First-principles data

DFT (PBE) gives WZrN2 (space group P-6) (-3% (0001) biaxial strain) a computed electronic band gap of 0.0 eV.